Relaxed structures from a DFT study of Hf on Al's site in Al2SbAs (P-4m2)

They can include metastable forms and reference structures, such as a clean host or a free molecule. Learned potentials proposed many of the starting structures, and made any amorphous part.

A periodic cell (Al23As12HfSb12, charge -1, net moment 2 μB), relaxed in DD-RSH-CAM with forces of up to 0.10 eV/Å left:
48
Lattice="-4.1789 -8.3578 -5.9181 4.1789 -8.3578 5.9181 -8.3578 4.1789 5.9181" pbc="T T T"
Hf -4.129 -6.249 -4.08
As -6.449 -6.278 -2.876
Al -2.101 -12.533 -1.651
Al -6.289 -8.382 -1.585
Al -2.051 -8.38 -1.565
Al -6.3 -4.162 -1.6
Al -2.072 -4.152 -1.568
Sb 0.026 -8.38 0.04
Sb -4.175 -8.345 -0.017
Sb -8.382 -4.168 -0.001
Sb -4.189 -4.187 -0.021
Sb 0.013 -4.152 0.036
Al -4.197 -10.451 1.566
Al -0.018 -10.508 1.58
Al -8.354 -6.26 1.589
Al -4.171 -6.262 1.581
Al -0.001 -6.264 1.584
Al -8.252 -2.083 1.582
Al -4.137 -2.091 1.575
Al 0.025 -2.03 1.581
As -2.114 -10.453 2.936
As 2.061 -10.477 2.942
As -6.282 -10.448 2.934
As -6.259 -6.256 2.944
As -2.088 -6.268 2.947
As 2.08 -6.279 2.948
As -2.063 -2.09 2.948
As -10.435 -6.241 2.952
As -6.197 -2.088 2.958
As -10.196 -2.087 3.097
Al -6.288 -12.534 4.291
Al -6.273 -8.355 4.286
Al -2.091 -8.365 4.293
Al 2.071 -8.376 4.272
Al -6.265 -4.176 4.317
Al -2.079 -4.179 4.302
Al -6.276 0 4.321
Sb -8.376 -8.382 5.853
Sb -4.179 -8.358 5.894
Sb -0.003 -8.362 5.899
Sb -4.169 -4.183 5.906
Sb 0.006 -4.189 5.901
Sb -4.192 -0.006 5.933
Al -4.223 -6.274 7.5
Al -0.092 -6.277 7.5
Al -4.202 -2.099 7.507
As -2.155 -6.278 8.869
Sb -4.209 -4.142 11.787

A periodic cell (Al23As12HfSb12, charge -1), relaxed in DD-RSH-CAM:
48
Lattice="-4.1789 -8.3578 -5.9181 4.1789 -8.3578 5.9181 -8.3578 4.1789 5.9181" pbc="T T T"
Hf -4.19 -6.258 -3.921
As -6.545 -6.28 -2.822
Al -2.077 -12.538 -1.661
Al -6.278 -8.419 -1.587
Al -2.059 -8.4 -1.583
Al -6.281 -4.13 -1.599
Al -2.065 -4.123 -1.581
Sb -0.02 -16.585 -0.029
Sb 0.01 -8.398 0.039
Sb -4.172 -8.339 -0.013
Sb -8.379 -4.162 -0.008
Sb -4.177 -4.185 -0.014
Sb 0.012 -4.13 0.035
Al -0.001 -10.559 1.548
Al -4.177 -10.446 1.56
Al -8.351 -6.263 1.575
Al -4.174 -6.26 1.593
Al -0.006 -6.262 1.559
Al -8.262 -2.078 1.565
Al -4.142 -2.095 1.582
Al 0.029 -1.977 1.558
As 2.069 -10.461 2.934
As -6.265 -10.447 2.924
As -2.088 -10.441 2.928
As -10.432 -6.251 2.94
As 2.065 -6.273 2.934
As -2.055 -2.105 2.937
As -6.268 -6.254 2.954
As -2.079 -6.269 2.953
As -6.213 -2.093 2.963
As -10.193 -2.084 3.104
Al -6.293 -12.525 4.289
Al -6.289 -8.363 4.284
Al -2.084 -8.364 4.292
Al 2.094 -8.365 4.26
Al -6.279 -4.178 4.329
Al -2.076 -4.181 4.3
Al -6.274 -0.007 4.329
Sb -8.371 -8.485 5.883
Sb -4.184 -8.356 5.883
Sb 0.012 -8.38 5.887
Sb -4.169 -4.177 5.903
Sb 0.021 -4.18 5.889
Sb -4.183 -0.019 5.934
Al -4.215 -6.271 7.486
Al -0.115 -6.281 7.453
Al -4.201 -2.101 7.511
As -2.146 -6.282 8.874
